DFT results

Task: estimate the HSE06 on r2SCAN+rVV10 geometries result for polar orthorhombic (Pca21) ZrO2 with Mg on 3.12% of the cation sites and compensating vacancies on 1.56% of the O sites (clamped to the polar phase's (111) plane at 0% biaxial strain, in its own lowest orientation, one quasi-random Zr31MgO63 cell) (remark: not checked against measurements).
Answer: HOMO offset relative to the polar Pca2_1 film, with levels aligned at the anions 0.00 eV and CBM relative to the polar Pca21 film's CBM, anion-aligned 0.00 eV

Task: estimate the HSE06 on r2SCAN+rVV10 geometries result for antipolar o-Hf0.5Zr0.5O2 (Pbca) with 6.25% Sc cation substitution compensated by 1.56% vacancies on the O sublattice (clamped to the polar phase's (001) plane at +3% biaxial strain, in its own lowest orientation, one quasi-random Hf15Zr15Sc2O63 cell) (remark: not checked against measurements).
Answer: HOMO offset relative to the polar Pca2_1 film, with levels aligned at the anions -0.03 eV and CBM relative to the polar Pca21 film's CBM, anion-aligned 0.10 eV

Task: estimate the HSE06 on r2SCAN+rVV10 geometries result for barium-doped o-HfO2 (Pbcn), dopant content 3.12% of cation sites, compensating oxygen-vacancy content 1.56% of oxygen sites (clamped to the polar phase's (001) plane at 0% biaxial strain, in its own lowest orientation, one quasi-random Hf31BaO63 cell) (remark: not checked against measurements).
Answer: HOMO offset relative to the polar Pca2_1 film, with levels aligned at the anions -0.27 eV and CBM relative to the polar Pca21 film's CBM, anion-aligned -0.25 eV

Task: estimate the HSE06 on r2SCAN+rVV10 geometries result for polar orthorhombic (Pca21) ZrO2 with Ce on 6.25% of the cation sites (clamped to the polar phase's (001) plane at +1% biaxial strain, in its own lowest orientation, one quasi-random Zr30Ce2O64 cell) (remark: not checked against measurements).
Answer: HOMO offset relative to the polar Pca2_1 film, with levels aligned at the anions -0.01 eV and CBM relative to the polar Pca21 film's CBM, anion-aligned 0.03 eV

Task: estimate the HSE06 on r2SCAN+rVV10 geometries result for HfO2:Al (Pca2₁, 6.25% cation-site substitution, 1.56% of O sites vacant for charge balance) (clamped to the polar phase's (111) plane at 0% biaxial strain, in its own lowest orientation, one quasi-random Hf30Al2O63 cell) (remark: not checked against measurements).
Answer: HOMO offset relative to the polar Pca2_1 film, with levels aligned at the anions 0.00 eV and CBM relative to the polar Pca21 film's CBM, anion-aligned 0.00 eV

Q: What does HSE06 on r2SCAN+rVV10 geometries give for antipolar o-ZrO2 (Pbca) with 3.12% Ba cation substitution compensated by 1.56% vacancies on the O sublattice (clamped to the polar phase's (001) plane at +1% biaxial strain, in its own lowest orientation, one quasi-random Zr31BaO63 cell) (remark: not checked against measurements)?
A: The HOMO offset relative to the polar Pca2_1 film, with levels aligned at the anions is -0.08 eV and the CBM relative to the polar Pca21 film's CBM, anion-aligned is 0.01 eV.

Q: What does HSE06 on r2SCAN+rVV10 geometries give for monoclinic (P21/c) HfO2 with Ce on 6.25% of the cation sites (clamped to the polar phase's (001) plane at -3% biaxial strain, in its own lowest orientation, one quasi-random Hf30Ce2O64 cell) (remark: not checked against measurements)?
A: The HOMO offset relative to the polar Pca2_1 film, with levels aligned at the anions is -0.10 eV and the CBM relative to the polar Pca21 film's CBM, anion-aligned is 0.07 eV.

Task: estimate the HSE06 on r2SCAN+rVV10 geometries result for Sr-doped tetragonal (P42/nmc) ZrO2 with Sr on 3.12% of cation sites and compensating vacancies on 1.56% of O sites (clamped to the polar phase's (111) plane at -3% biaxial strain, in its own lowest orientation, one quasi-random Zr31SrO63 cell) (remark: not checked against measurements; the tetragonal cell is distorted, and is tetragonal only on average).
Answer: HOMO offset relative to the polar Pca2_1 film, with levels aligned at the anions -0.16 eV and CBM relative to the polar Pca21 film's CBM, anion-aligned 0.28 eV

Q: What does HSE06 on r2SCAN+rVV10 geometries give for Hf0.5Zr0.5O2:Mg (Pca2₁, 3.12% cation-site substitution, 1.56% of O sites vacant for charge balance) (clamped to the polar phase's (001) plane at -2% biaxial strain, in its own lowest orientation, one quasi-random Zr16Hf15MgO63 cell) (remark: not checked against measurements)?
A: The HOMO offset relative to the polar Pca2_1 film, with levels aligned at the anions is -0.05 eV and the CBM relative to the polar Pca21 film's CBM, anion-aligned is -0.06 eV.

Q: What does HSE06 on r2SCAN+rVV10 geometries give for tetragonal (P42/nmc) Hf0.5Zr0.5O2 with Ti on 6.25% of the cation sites (clamped to the polar phase's (111) plane at -1% biaxial strain, in its own lowest orientation, one quasi-random Hf15Zr15Ti2O64 cell) (remark: not checked against measurements; the tetragonal cell is distorted, and is tetragonal only on average)?
A: The HOMO offset relative to the polar Pca2_1 film, with levels aligned at the anions is -0.15 eV and the CBM relative to the polar Pca21 film's CBM, anion-aligned is 0.27 eV.

Task: estimate the HSE06 on r2SCAN+rVV10 geometries result for Gd-doped tetragonal (P42/nmc) Hf0.5Zr0.5O2 with Gd on 6.25% of cation sites and compensating vacancies on 1.56% of O sites (clamped to the polar phase's (001) plane at -2% biaxial strain, in its own lowest orientation, one quasi-random Hf15Zr15Gd2O63 cell) (remark: not checked against measurements; 4f levels left out).
Answer: HOMO offset relative to the polar Pca2_1 film, with levels aligned at the anions -0.05 eV and CBM relative to the polar Pca21 film's CBM, anion-aligned 0.74 eV

Q: What does HSE06 on r2SCAN+rVV10 geometries give for antipolar orthorhombic (Pbca) ZrO2 with Sc on 6.25% of the cation sites and compensating vacancies on 1.56% of the O sites (clamped to the polar phase's (001) plane at 0% biaxial strain, in its own lowest orientation, one quasi-random Zr30Sc2O63 cell) (remark: not checked against measurements)?
A: The HOMO offset relative to the polar Pca2_1 film, with levels aligned at the anions is -0.11 eV and the CBM relative to the polar Pca21 film's CBM, anion-aligned is -0.05 eV.

Q: What does HSE06 on r2SCAN+rVV10 geometries give for antipolar orthorhombic (Pbca) Hf0.5Zr0.5O2 (clamped to the polar phase's (111) plane at +3% biaxial strain, in its own lowest orientation, one quasi-random Hf16Zr16O64 cell) (remark: not checked against measurements)?
A: The HOMO offset relative to the polar Pca2_1 film, with levels aligned at the anions is -0.04 eV and the CBM relative to the polar Pca21 film's CBM, anion-aligned is -0.26 eV.

Q: What does HSE06 on r2SCAN+rVV10 geometries give for antipolar o-Hf0.5Zr0.5O2 (Pbca) with 6.25% Y cation substitution compensated by 1.56% vacancies on the O sublattice (clamped to the polar phase's (001) plane at -3% biaxial strain, in its own lowest orientation, one quasi-random Hf15Zr15Y2O63 cell) (remark: not checked against measurements)?
A: The HOMO offset relative to the polar Pca2_1 film, with levels aligned at the anions is -0.20 eV and the CBM relative to the polar Pca21 film's CBM, anion-aligned is -0.06 eV.

Q: What does HSE06 on r2SCAN+rVV10 geometries give for monoclinic (P21/c) ZrO2 with Al on 6.25% of the cation sites and compensating vacancies on 1.56% of the O sites (clamped to the polar phase's (001) plane at +2% biaxial strain, in its own lowest orientation, one quasi-random Zr30Al2O63 cell) (remark: not checked against measurements; the polar phase is strongly distorted)?
A: The HOMO offset relative to the polar Pca2_1 film, with levels aligned at the anions is 0.06 eV and the CBM relative to the polar Pca21 film's CBM, anion-aligned is 0.29 eV.

Q: What does HSE06 on r2SCAN+rVV10 geometries give for antipolar orthorhombic (Pbca) ZrO2 with Ca on 3.12% of the cation sites and compensating vacancies on 1.56% of the O sites (clamped to the polar phase's (111) plane at +3% biaxial strain, in its own lowest orientation, one quasi-random Zr31CaO63 cell) (remark: not checked against measurements)?
A: The HOMO offset relative to the polar Pca2_1 film, with levels aligned at the anions is -0.03 eV and the CBM relative to the polar Pca21 film's CBM, anion-aligned is 0.06 eV.

Q: What does HSE06 on r2SCAN+rVV10 geometries give for Y-doped tetragonal (P42/nmc) ZrO2 with Y on 6.25% of cation sites and compensating vacancies on 1.56% of O sites (clamped to the polar phase's (111) plane at -2% biaxial strain, in its own lowest orientation, one quasi-random Zr30Y2O63 cell) (remark: not checked against measurements)?
A: The HOMO offset relative to the polar Pca2_1 film, with levels aligned at the anions is -0.13 eV and the CBM relative to the polar Pca21 film's CBM, anion-aligned is 0.74 eV.

Task: estimate the HSE06 on r2SCAN+rVV10 geometries result for antipolar o-HfO2 (Pbca) with 3.12% Ca cation substitution compensated by 1.56% vacancies on the O sublattice (clamped to the polar phase's (001) plane at -1% biaxial strain, in its own lowest orientation, one quasi-random Hf31CaO63 cell) (remark: not checked against measurements).
Answer: HOMO offset relative to the polar Pca2_1 film, with levels aligned at the anions -0.10 eV and CBM relative to the polar Pca21 film's CBM, anion-aligned 0.10 eV

Q: What does HSE06 on r2SCAN+rVV10 geometries give for Ge-doped t-Hf0.5Zr0.5O2 (P42/nmc, 6.25% Ge on cation sites) (clamped to the polar phase's (001) plane at +2% biaxial strain, in its own lowest orientation, one quasi-random Hf15Zr15Ge2O64 cell) (remark: not checked against measurements; the tetragonal cell is distorted, and is tetragonal only on average)?
A: The HOMO offset relative to the polar Pca2_1 film, with levels aligned at the anions is -0.05 eV and the CBM relative to the polar Pca21 film's CBM, anion-aligned is 0.17 eV.

Task: estimate the HSE06 on r2SCAN+rVV10 geometries result for monoclinic P21/c ZrO2 doped with 6.25% Ti on the cation sites (clamped to the polar phase's (111) plane at +2% biaxial strain, in its own lowest orientation, one quasi-random Zr30Ti2O64 cell) (remark: not checked against measurements).
Answer: HOMO offset relative to the polar Pca2_1 film, with levels aligned at the anions -0.15 eV and CBM relative to the polar Pca21 film's CBM, anion-aligned 0.00 eV

Q: What does HSE06 on r2SCAN+rVV10 geometries give for antipolar orthorhombic (Pbca) HfO2 with Sr on 3.12% of the cation sites and compensating vacancies on 1.56% of the O sites (clamped to the polar phase's (001) plane at -2% biaxial strain, in its own lowest orientation, one quasi-random Hf31SrO63 cell) (remark: not checked against measurements)?
A: The HOMO offset relative to the polar Pca2_1 film, with levels aligned at the anions is -0.10 eV and the CBM relative to the polar Pca21 film's CBM, anion-aligned is 0.39 eV.

Q: What does HSE06 on r2SCAN+rVV10 geometries give for antipolar o-Hf0.5Zr0.5O2 (Pbca) with 6.25% Ga cation substitution compensated by 1.56% vacancies on the O sublattice (clamped to the polar phase's (111) plane at -1% biaxial strain, in its own lowest orientation, one quasi-random Hf15Zr15Ga2O63 cell) (remark: not checked against measurements)?
A: The HOMO offset relative to the polar Pca2_1 film, with levels aligned at the anions is 0.02 eV and the CBM relative to the polar Pca21 film's CBM, anion-aligned is -0.04 eV.

Task: estimate the HSE06 on r2SCAN+rVV10 geometries result for monoclinic (P21/c) ZrO2 (clamped to the polar phase's (001) plane at -2% biaxial strain, in its own lowest orientation) (remark: not checked against measurements).
Answer: HOMO offset relative to the polar Pca2_1 film, with levels aligned at the anions -0.12 eV and CBM relative to the polar Pca21 film's CBM, anion-aligned -0.27 eV

Task: estimate the HSE06 on r2SCAN+rVV10 geometries result for tetragonal (P42/nmc) Hf0.5Zr0.5O2 with Al on 6.25% of the cation sites and compensating vacancies on 1.56% of the O sites (clamped to the polar phase's (111) plane at 0% biaxial strain, in its own lowest orientation, one quasi-random Hf15Zr15Al2O63 cell) (remark: not checked against measurements; the tetragonal cell is distorted, and is tetragonal only on average).
Answer: HOMO offset relative to the polar Pca2_1 film, with levels aligned at the anions -0.12 eV and CBM relative to the polar Pca21 film's CBM, anion-aligned 0.39 eV